Relaxed structures from a DFT study of CHOH adsorbed on Ru(10-15) precovered with 1.8 PhEt per nm²

They can include metastable forms and reference structures, such as a clean host or a free molecule. Learned potentials proposed many of the starting structures, and made any amorphous part.

A slab (C25H32ORu100), relaxed in rev-vdW-DF2 with the first 50 atoms held:
158
Lattice="14.2115 0 0 -6.4626 11.9131 0 0 0 25" pbc="T T F"
Ru 7.378 0.919 6
Ru 6.086 3.301 6
Ru 4.793 5.684 6
Ru 3.501 8.067 6
Ru 2.208 10.449 6
Ru 0.273 0.148 6.134
Ru -1.02 2.53 6.134
Ru -2.312 4.913 6.134
Ru -3.605 7.296 6.134
Ru -4.897 9.678 6.134
Ru 4.793 1.058 6.803
Ru 3.501 3.441 6.803
Ru 2.208 5.824 6.803
Ru 0.916 8.206 6.803
Ru -0.377 10.589 6.803
Ru 11.899 0.287 6.937
Ru 10.607 2.67 6.937
Ru 9.314 5.053 6.937
Ru 8.022 7.435 6.937
Ru 6.729 9.818 6.937
Ru 2.208 1.198 7.607
Ru 0.916 3.581 7.607
Ru -0.377 5.963 7.607
Ru -1.669 8.346 7.607
Ru -2.962 10.729 7.607
Ru 9.314 0.427 7.741
Ru 8.022 2.81 7.741
Ru 6.729 5.192 7.741
Ru 5.437 7.575 7.741
Ru 4.144 9.957 7.741
Ru -0.377 1.338 8.411
Ru -1.669 3.72 8.411
Ru -2.962 6.103 8.411
Ru -4.254 8.485 8.411
Ru -5.547 10.868 8.411
Ru 6.729 0.567 8.544
Ru 5.437 2.949 8.544
Ru 4.144 5.332 8.544
Ru 2.852 7.714 8.544
Ru 1.559 10.097 8.544
Ru 11.25 1.477 9.214
Ru 9.957 3.86 9.214
Ru 8.665 6.242 9.214
Ru 7.372 8.625 9.214
Ru 6.08 11.008 9.214
Ru 4.144 0.706 9.348
Ru 2.852 3.089 9.348
Ru 1.559 5.471 9.348
Ru 0.267 7.854 9.348
Ru -1.026 10.237 9.348
Ru 8.668 1.618 10
Ru 7.379 4.006 10.016
Ru 6.087 6.387 10.031
Ru 4.793 8.769 10.017
Ru 3.502 11.155 10.015
Ru 1.563 0.852 10.13
Ru 0.268 3.227 10.133
Ru -1.02 5.612 10.114
Ru -2.301 7.998 10.13
Ru -3.6 10.384 10.114
Ru 6.08 1.759 10.78
Ru 4.783 4.141 10.788
Ru 3.485 6.52 10.785
Ru 2.2 8.913 10.791
Ru 0.921 11.282 10.789
Ru 11.888 3.376 10.941
Ru 8.026 10.511 10.944
Ru 13.171 0.978 10.973
Ru 10.586 5.736 10.95
Ru 9.292 8.142 10.957
Ru 3.468 1.89 11.636
Ru 2.174 4.264 11.605
Ru 0.89 6.648 11.647
Ru -0.382 9.034 11.618
Ru 10.581 1.102 11.714
Ru 9.273 3.496 11.71
Ru 7.999 5.885 11.721
Ru 6.708 8.262 11.712
Ru 5.395 10.652 11.715
Ru -1.686 11.414 11.653
Ru 0.866 2.015 12.337
Ru -0.392 4.43 12.316
Ru -1.719 6.805 12.322
Ru -2.975 9.158 12.323
Ru -4.244 11.575 12.313
Ru 7.967 1.226 12.476
Ru 6.69 3.618 12.469
Ru 5.401 6.01 12.462
Ru 4.084 8.407 12.478
Ru 2.833 10.792 12.465
Ru 10.029 6.991 13.077
Ru 7.426 11.707 13.149
Ru 5.499 1.421 13.212
Ru 12.587 2.251 13.169
Ru 11.23 4.611 13.19
Ru 8.754 9.342 13.173
Ru 4.172 3.799 13.322
Ru 2.89 6.185 13.339
Ru 1.649 8.52 13.289
Ru 0.256 11.032 13.297
H -0.921 8.567 14.5
H 6.019 8.879 14.499
H 9.779 1.913 14.745
H 8.064 3.718 14.747
C 0.683 9.626 14.716
H 2.887 0.47 14.753
H 1.9 2.675 14.826
H 0.819 4.894 14.827
C 6.89 9.477 14.769
C 10.565 2.658 14.902
C 2.536 3.557 14.937
C 1.9 4.866 14.931
C 6.689 10.885 14.999
C 10.157 4.018 15.096
C -1.682 4.585 15.113
H 8.502 5.381 15.146
C 11.889 2.197 15.204
C -1.282 3.18 15.197
H -0.918 5.357 15.222
C 8.089 8.816 15.154
H 5.668 11.231 15.172
C 11.18 4.988 15.331
O -0.339 8.839 15.258
C 3.862 3.42 15.428
C 8.717 4.327 15.404
C 4.636 4.622 15.38
H 8.096 7.743 15.358
H 3.816 8.796 15.441
C -4.969 9.634 15.396
C 7.839 11.673 15.351
C 3.984 5.933 15.52
C 2.568 5.993 15.497
H 1.314 9.993 15.547
C -5.089 11.049 15.452
H 12.021 1.211 15.647
H -0.294 2.951 15.602
H 5.756 7.116 15.575
C 2.573 0.007 15.719
H 5.692 4.578 15.656
H 10.94 5.993 15.69
H -4.032 9.169 15.699
H -2.244 10.483 15.67
H -0.023 0.758 15.775
H 4.261 2.479 15.811
H 2.013 6.831 15.921
C 4.83 7.005 16.166
H 2.24 0.854 16.345
C -2.677 11.238 16.341
C 4.168 8.358 16.393
H 4.578 0.063 16.535
C 8.397 4.045 16.878
H 4.878 9.061 16.852
H 8.551 2.981 17.114
H 7.351 4.295 17.112
H 5.161 6.599 17.143
H 3.301 8.276 17.066
H -2.928 10.751 17.297
H 9.043 4.636 17.545

A slab (C25H32ORu100), relaxed in rev-vdW-DF2 with the first 50 atoms held:
158
Lattice="14.2115 0 0 -6.4626 11.9131 0 0 0 25" pbc="T T F"
Ru 7.378 0.919 6
Ru 6.086 3.301 6
Ru 4.793 5.684 6
Ru 3.501 8.067 6
Ru 2.208 10.449 6
Ru 0.273 0.148 6.134
Ru -1.02 2.53 6.134
Ru -2.312 4.913 6.134
Ru -3.605 7.296 6.134
Ru -4.897 9.678 6.134
Ru 4.793 1.058 6.803
Ru 3.501 3.441 6.803
Ru 2.208 5.824 6.803
Ru 0.916 8.206 6.803
Ru -0.377 10.589 6.803
Ru 11.899 0.287 6.937
Ru 10.607 2.67 6.937
Ru 9.314 5.053 6.937
Ru 8.022 7.435 6.937
Ru 6.729 9.818 6.937
Ru 2.208 1.198 7.607
Ru 0.916 3.581 7.607
Ru -0.377 5.963 7.607
Ru -1.669 8.346 7.607
Ru -2.962 10.729 7.607
Ru 9.314 0.427 7.741
Ru 8.022 2.81 7.741
Ru 6.729 5.192 7.741
Ru 5.437 7.575 7.741
Ru 4.144 9.957 7.741
Ru -0.377 1.338 8.411
Ru -1.669 3.72 8.411
Ru -2.962 6.103 8.411
Ru -4.254 8.485 8.411
Ru -5.547 10.868 8.411
Ru 6.729 0.567 8.544
Ru 5.437 2.949 8.544
Ru 4.144 5.332 8.544
Ru 2.852 7.714 8.544
Ru 1.559 10.097 8.544
Ru 11.25 1.477 9.214
Ru 9.957 3.86 9.214
Ru 8.665 6.242 9.214
Ru 7.372 8.625 9.214
Ru 6.08 11.008 9.214
Ru 4.144 0.706 9.348
Ru 2.852 3.089 9.348
Ru 1.559 5.471 9.348
Ru 0.267 7.854 9.348
Ru -1.026 10.237 9.348
Ru 8.669 1.622 10.012
Ru 7.373 3.998 10.025
Ru 6.084 6.386 10.006
Ru 4.796 8.773 10.006
Ru 3.507 11.149 10.006
Ru 1.573 0.857 10.13
Ru 0.279 3.233 10.116
Ru -1.015 5.616 10.129
Ru -2.307 7.997 10.133
Ru -3.604 10.377 10.113
Ru 6.083 1.751 10.774
Ru 4.795 4.144 10.776
Ru 3.502 6.531 10.781
Ru 2.198 8.916 10.787
Ru 0.913 11.283 10.781
Ru 11.9 3.368 10.949
Ru 9.304 8.127 10.918
Ru 8.016 10.504 10.921
Ru 13.173 0.995 10.953
Ru 10.598 5.731 10.958
Ru 3.465 1.892 11.61
Ru 2.192 4.258 11.65
Ru 0.891 6.658 11.646
Ru -0.388 9.048 11.628
Ru -1.7 11.411 11.64
Ru 10.58 1.102 11.718
Ru 9.294 3.511 11.702
Ru 8 5.879 11.713
Ru 6.698 8.257 11.736
Ru 5.411 10.645 11.73
Ru 0.894 2.006 12.326
Ru -0.362 4.429 12.312
Ru -1.69 6.768 12.329
Ru -4.31 11.586 12.327
Ru 5.387 6.034 12.449
Ru -3.003 9.192 12.376
Ru 7.994 1.203 12.461
Ru 4.09 8.404 12.47
Ru 2.843 10.792 12.457
Ru 6.703 3.636 12.562
Ru 10.009 6.983 13.125
Ru 8.656 9.369 13.122
Ru 7.407 11.735 13.066
Ru 12.623 2.184 13.169
Ru 11.331 4.563 13.164
Ru 2.875 6.227 13.213
Ru 5.443 1.327 13.27
Ru 4.105 3.869 13.31
Ru 1.64 8.524 13.296
Ru 0.301 10.985 13.289
H 9.915 1.751 14.636
C -3.042 9.314 14.603
C 6.652 4.238 14.728
H 8.255 2.788 14.818
C 7.176 2.915 14.767
H 7.356 5.075 14.793
C 0.902 9.72 14.792
H -2.073 9.788 14.795
C -4.219 10.148 14.827
C 10.795 2.361 14.852
H 0.853 4.537 14.931
C -3.17 7.893 14.927
H -4.056 11.231 14.927
C 10.647 3.78 15.06
H 5.89 9.532 15.131
C 11.998 1.679 15.172
C 6.351 1.79 15.177
C 5.269 4.5 15.159
H 5.506 6.633 15.189
H -0.333 6.683 15.229
H -2.256 7.369 15.2
C 8.605 8.186 15.213
H 9.663 4.186 15.302
C 9.771 7.328 15.251
H 0.041 9.259 15.32
C 8.737 9.612 15.269
H 2.557 10.545 15.302
H 7.609 11.446 15.265
H 11.981 0.606 15.363
C 4.952 2.023 15.366
C -1.031 2.467 15.359
C 4.431 3.372 15.42
C -2.38 4.535 15.373
H 2.994 6.338 15.358
C -1.117 3.888 15.454
H 7.64 7.741 15.456
H 6.841 0.919 15.621
H -0.094 1.988 15.647
H 4.336 1.228 15.798
C 0.147 4.643 15.786
H -2.473 5.538 15.781
C 5.081 5.844 15.841
H 9.695 6.369 15.77
O 1.774 10.19 15.779
H 3.472 3.525 15.925
C 7.69 10.51 15.888
C -0.014 6.119 16.121
C 6.31 9.891 16.085
C 3.672 6.236 16.242
H 0.944 6.551 16.44
H 5.612 10.628 16.509
H 0.636 4.11 16.623
H 3.659 7.219 16.734
H 5.714 5.825 16.753
H 6.352 9.048 16.792
H 3.205 5.5 16.914
H -0.738 6.284 16.934
H 8.077 10.879 16.858

A slab (C25H32ORu100), relaxed in rev-vdW-DF2 with the first 50 atoms held:
158
Lattice="14.2115 0 0 -6.4626 11.9131 0 0 0 25" pbc="T T F"
Ru 7.378 0.919 6
Ru 6.086 3.301 6
Ru 4.793 5.684 6
Ru 3.501 8.067 6
Ru 2.208 10.449 6
Ru 0.273 0.148 6.134
Ru -1.02 2.53 6.134
Ru -2.312 4.913 6.134
Ru -3.605 7.296 6.134
Ru -4.897 9.678 6.134
Ru 4.793 1.058 6.803
Ru 3.501 3.441 6.803
Ru 2.208 5.824 6.803
Ru 0.916 8.206 6.803
Ru -0.377 10.589 6.803
Ru 11.899 0.287 6.937
Ru 10.607 2.67 6.937
Ru 9.314 5.053 6.937
Ru 8.022 7.435 6.937
Ru 6.729 9.818 6.937
Ru 2.208 1.198 7.607
Ru 0.916 3.581 7.607
Ru -0.377 5.963 7.607
Ru -1.669 8.346 7.607
Ru -2.962 10.729 7.607
Ru 9.314 0.427 7.741
Ru 8.022 2.81 7.741
Ru 6.729 5.192 7.741
Ru 5.437 7.575 7.741
Ru 4.144 9.957 7.741
Ru -0.377 1.338 8.411
Ru -1.669 3.72 8.411
Ru -2.962 6.103 8.411
Ru -4.254 8.485 8.411
Ru -5.547 10.868 8.411
Ru 6.729 0.567 8.544
Ru 5.437 2.949 8.544
Ru 4.144 5.332 8.544
Ru 2.852 7.714 8.544
Ru 1.559 10.097 8.544
Ru 11.25 1.477 9.214
Ru 9.957 3.86 9.214
Ru 8.665 6.242 9.214
Ru 7.372 8.625 9.214
Ru 6.08 11.008 9.214
Ru 4.144 0.706 9.348
Ru 2.852 3.089 9.348
Ru 1.559 5.471 9.348
Ru 0.267 7.854 9.348
Ru -1.026 10.237 9.348
Ru 8.668 1.622 10.013
Ru 7.373 3.998 10.026
Ru 6.084 6.386 10.006
Ru 4.795 8.773 10.006
Ru 3.507 11.149 10.006
Ru 1.573 0.857 10.13
Ru 0.278 3.233 10.116
Ru -1.015 5.616 10.129
Ru -2.308 7.998 10.133
Ru -3.605 10.377 10.114
Ru 6.083 1.752 10.774
Ru 4.794 4.144 10.777
Ru 3.502 6.531 10.781
Ru 2.198 8.916 10.787
Ru 0.913 11.282 10.781
Ru 11.899 3.369 10.949
Ru 9.304 8.128 10.918
Ru 8.016 10.504 10.921
Ru 13.173 0.996 10.953
Ru 10.598 5.731 10.958
Ru 3.464 1.891 11.609
Ru 2.191 4.258 11.649
Ru 0.89 6.658 11.646
Ru -0.388 9.047 11.628
Ru -1.701 11.41 11.64
Ru 10.579 1.102 11.718
Ru 9.293 3.511 11.702
Ru 7.998 5.879 11.713
Ru 6.697 8.257 11.736
Ru 5.411 10.645 11.73
Ru 0.893 2.006 12.326
Ru -0.363 4.43 12.313
Ru -1.69 6.768 12.329
Ru -4.311 11.587 12.327
Ru 5.387 6.034 12.449
Ru -3.004 9.192 12.377
Ru 7.993 1.203 12.461
Ru 4.09 8.403 12.47
Ru 2.843 10.792 12.458
Ru 6.701 3.635 12.565
Ru 10.008 6.984 13.125
Ru 8.654 9.37 13.123
Ru 7.406 11.736 13.066
Ru 12.621 2.185 13.169
Ru 11.328 4.564 13.164
Ru 2.875 6.227 13.213
Ru 5.442 1.324 13.27
Ru 4.103 3.868 13.309
Ru 1.64 8.524 13.296
Ru 0.301 10.984 13.288
H 9.907 1.75 14.631
C -3.053 9.312 14.607
C 6.632 4.234 14.735
C 10.785 2.362 14.848
H 8.247 2.797 14.822
C 7.167 2.915 14.771
H 7.328 5.077 14.803
C 0.901 9.719 14.792
H -2.082 9.782 14.8
C -4.227 10.15 14.83
H 0.842 4.538 14.948
C -3.187 7.891 14.932
H -4.061 11.232 14.928
C 10.633 3.781 15.056
H 5.878 9.548 15.131
C 11.989 1.684 15.171
C 6.352 1.783 15.178
C 5.246 4.484 15.165
H 5.466 6.618 15.214
H -0.352 6.687 15.21
C 9.75 7.331 15.249
H -2.277 7.364 15.209
C 8.588 8.194 15.21
H 9.647 4.185 15.292
H 0.039 9.26 15.32
C 8.727 9.619 15.269
H 2.556 10.543 15.303
H 7.603 11.457 15.259
H 11.975 0.611 15.362
C 4.951 2.002 15.367
C -1.042 2.476 15.359
C 4.416 3.346 15.417
C -2.398 4.538 15.375
H 2.953 6.285 15.366
H 7.62 7.753 15.45
C -1.133 3.896 15.457
H 6.849 0.914 15.618
H -0.104 1.999 15.65
H 4.342 1.201 15.798
C 0.127 4.655 15.793
H -2.497 5.54 15.785
H 9.668 6.372 15.767
O 1.772 10.19 15.779
H 3.452 3.488 15.915
C 5.045 5.82 15.857
C 7.682 10.522 15.885
C -0.038 6.135 16.11
C 6.299 9.906 16.084
C 3.629 6.196 16.253
H 0.917 6.572 16.43
H 5.604 10.646 16.508
H 0.606 4.133 16.643
H 3.603 7.181 16.742
H 5.672 5.799 16.773
H 6.341 9.064 16.791
H 3.168 5.457 16.925
H -0.767 6.308 16.917
H 8.069 10.894 16.854

A slab (C25H32ORu100), relaxed in rev-vdW-DF2 with the first 50 atoms held:
158
Lattice="14.2115 0 0 -6.4626 11.9131 0 0 0 25" pbc="T T F"
Ru 7.378 0.919 6
Ru 6.086 3.301 6
Ru 4.793 5.684 6
Ru 3.501 8.067 6
Ru 2.208 10.449 6
Ru 0.273 0.148 6.134
Ru -1.02 2.53 6.134
Ru -2.312 4.913 6.134
Ru -3.605 7.296 6.134
Ru -4.897 9.678 6.134
Ru 4.793 1.058 6.803
Ru 3.501 3.441 6.803
Ru 2.208 5.824 6.803
Ru 0.916 8.206 6.803
Ru -0.377 10.589 6.803
Ru 11.899 0.287 6.937
Ru 10.607 2.67 6.937
Ru 9.314 5.053 6.937
Ru 8.022 7.435 6.937
Ru 6.729 9.818 6.937
Ru 2.208 1.198 7.607
Ru 0.916 3.581 7.607
Ru -0.377 5.963 7.607
Ru -1.669 8.346 7.607
Ru -2.962 10.729 7.607
Ru 9.314 0.427 7.741
Ru 8.022 2.81 7.741
Ru 6.729 5.192 7.741
Ru 5.437 7.575 7.741
Ru 4.144 9.957 7.741
Ru -0.377 1.338 8.411
Ru -1.669 3.72 8.411
Ru -2.962 6.103 8.411
Ru -4.254 8.485 8.411
Ru -5.547 10.868 8.411
Ru 6.729 0.567 8.544
Ru 5.437 2.949 8.544
Ru 4.144 5.332 8.544
Ru 2.852 7.714 8.544
Ru 1.559 10.097 8.544
Ru 11.25 1.477 9.214
Ru 9.957 3.86 9.214
Ru 8.665 6.242 9.214
Ru 7.372 8.625 9.214
Ru 6.08 11.008 9.214
Ru 4.144 0.706 9.348
Ru 2.852 3.089 9.348
Ru 1.559 5.471 9.348
Ru 0.267 7.854 9.348
Ru -1.026 10.237 9.348
Ru 8.668 1.622 10.011
Ru 7.372 3.998 10.025
Ru 6.084 6.384 10.004
Ru 4.795 8.773 10.003
Ru 3.513 11.153 10.011
Ru 1.572 0.857 10.13
Ru 0.277 3.233 10.116
Ru -1.016 5.616 10.13
Ru -2.308 7.998 10.133
Ru -3.604 10.374 10.116
Ru 6.081 1.751 10.772
Ru 4.794 4.143 10.777
Ru 3.501 6.529 10.779
Ru 2.201 8.92 10.781
Ru 0.915 11.279 10.784
Ru 11.9 3.369 10.948
Ru 9.308 8.128 10.92
Ru 8.015 10.504 10.92
Ru 13.174 0.996 10.951
Ru 10.598 5.732 10.958
Ru 3.462 1.891 11.607
Ru 0.889 6.654 11.636
Ru -0.388 9.045 11.641
Ru -1.703 11.407 11.636
Ru 10.579 1.109 11.717
Ru 9.293 3.513 11.7
Ru 2.191 4.256 11.651
Ru 7.997 5.877 11.712
Ru 6.696 8.255 11.732
Ru 5.416 10.642 11.727
Ru 0.89 2.007 12.327
Ru -0.364 4.427 12.315
Ru -1.689 6.765 12.332
Ru -4.315 11.586 12.325
Ru 5.385 6.035 12.448
Ru -3.008 9.198 12.392
Ru 7.992 1.212 12.456
Ru 4.099 8.399 12.463
Ru 2.853 10.795 12.451
Ru 6.7 3.631 12.565
Ru 10.007 6.983 13.128
Ru 8.644 9.367 13.121
Ru 7.405 11.736 13.063
Ru 12.616 2.179 13.17
Ru 11.325 4.56 13.164
Ru 2.876 6.23 13.21
Ru 5.44 1.318 13.264
Ru 4.102 3.869 13.309
Ru 1.658 8.545 13.282
Ru 0.333 10.979 13.281
H 9.873 1.737 14.593
C -3.147 9.321 14.633
C 6.622 4.224 14.738
C 10.755 2.339 14.826
H 8.237 2.787 14.831
C 7.158 2.905 14.773
H 7.318 5.066 14.808
H -2.202 9.831 14.85
C 1.106 9.806 14.797
C -4.342 10.13 14.869
C 10.615 3.758 15.043
H 0.846 4.424 14.989
C -3.247 7.894 14.955
H -4.197 11.212 14.994
H -0.377 6.572 15.144
H -0.518 8.808 15.078
H 5.784 9.436 15.051
C 11.946 1.643 15.156
C 6.34 1.773 15.177
C 5.236 4.472 15.169
H 5.457 6.604 15.225
C 9.699 7.301 15.248
C 8.519 8.137 15.193
H 11.915 0.568 15.33
H 9.632 4.17 15.278
H -2.334 7.38 15.254
C 8.62 9.562 15.28
H 7.462 11.374 15.271
C 4.938 1.99 15.36
C -1.079 2.418 15.37
C 4.405 3.334 15.414
C -2.409 4.5 15.372
H 2.952 6.285 15.373
H 7.555 7.67 15.395
H 1.882 10.257 15.438
C -1.153 3.838 15.462
H 6.833 0.903 15.616
O 0.095 9.32 15.646
H -0.15 1.929 15.67
H 4.329 1.186 15.785
C 0.113 4.581 15.81
H -2.498 5.501 15.787
H 9.633 6.338 15.76
H 3.439 3.474 15.91
C 5.037 5.805 15.866
C 7.54 10.431 15.882
C 6.164 9.789 16.023
C -0.043 6.071 16.068
C 3.622 6.181 16.262
H 0.913 6.529 16.348
H 5.439 10.512 16.426
H 0.558 4.08 16.691
H 6.195 8.939 16.722
H 5.665 5.781 16.781
H 3.598 7.158 16.766
H 3.156 5.434 16.923
H -0.759 6.284 16.877
H 7.892 10.789 16.87
